We ran r²SCAN on Ca2Pd4Zn3 (Cmce) and found that its shear modulus is 32 GPa and its Young's modulus is 88 GPa. When Cu3Ga4Se8 (P1) is calculated with r2SCAN+rVV10, the shear modulus is 25 GPa and the Young's modulus is 66 GPa. We ran r2SCAN+rVV10 on Mg19Sb13 (P2/m) and found that its shear modulus is 9 GPa and its Young's modulus is 23 GPa. When Y3Sc2Pt3 (P63/mcm) is calculated with r²SCAN, the shear modulus is 25 GPa and the Young's modulus is 68 GPa. We ran r2SCAN+rVV10 on Ag2HgSiTe4 (P-42m) and found that its shear modulus is 12 GPa and its Young's modulus is 33 GPa. When Cs3BS3 (P21/c) is calculated with r²SCAN, the shear modulus is 7 GPa and the Young's modulus is 18 GPa. We ran GGA-PBEsol on Sr3Ge2As4 (P-1) and found that its shear modulus is 30 GPa and its Young's modulus is 74 GPa. When BaGeSi3O9 (P-6c2) is calculated with r²SCAN, the shear modulus is 70 GPa and the Young's modulus is 180 GPa. We ran r²SCAN on Cu3Au-type NbIr3 and found that its shear modulus is 222 GPa and its Young's modulus is 547 GPa. When RhPt5Ge2 (P21/m) is calculated with r²SCAN, the shear modulus is 51 GPa and the Young's modulus is 141 GPa. We ran r2SCAN+D4 on ordered Hf2.5Ti0.5Te2 (Cmmm) and found that its shear modulus is 33 GPa and its Young's modulus is 80 GPa. We ran GGA-PBEsol on NbMo6S8 (P1) and found that its shear modulus is 43 GPa and its Young's modulus is 109 GPa. We ran r2SCAN+U on Na2Ta4O11 (R-3c) (NM calculation) and found that its shear modulus is 57.9 GPa and its Young's modulus is 156 GPa. When KIrO2 (R-3m) is calculated with r²SCAN, the shear modulus is 80 GPa and the Young's modulus is 201 GPa. We ran r²SCAN on SrLaMgSbO6 (Pc) and found that its shear modulus is 81 GPa and its Young's modulus is 203 GPa. When Ir6BeZnGa4 (P4mm) is calculated with GGA-PBEsol, the shear modulus is 104 GPa and the Young's modulus is 274 GPa. When Pb2ZnSi2O7 (Fddd) is calculated with r²SCAN, the shear modulus is 31 GPa and the Young's modulus is 81 GPa. We ran r2SCAN+rVV10 on Mg4CrZn5Sn6As16 (P-4) and found that its shear modulus is 17 GPa and its Young's modulus is 47 GPa. We ran r²SCAN on LuBiO4 (P2/c) and found that its shear modulus is 32 GPa and its Young's modulus is 90 GPa. When Sc8C5 (C2/m) is calculated with r²SCAN, the shear modulus is 48 GPa and the Young's modulus is 125 GPa. When ReAl (P4/nmm) is calculated with r²SCAN, the shear modulus is 161 GPa and the Young's modulus is 394 GPa. We ran r²SCAN on BaMg2AsN (Cmcm) and found that its shear modulus is 44 GPa and its Young's modulus is 106 GPa. When CaZr12C8O8 (R-3m) is calculated with r²SCAN, the shear modulus is 81 GPa and the Young's modulus is 196 GPa. We ran GGA-PBEsol on LiNi2Si2 (I4/mmm) and found that its shear modulus is 29 GPa and its Young's modulus is 81 GPa.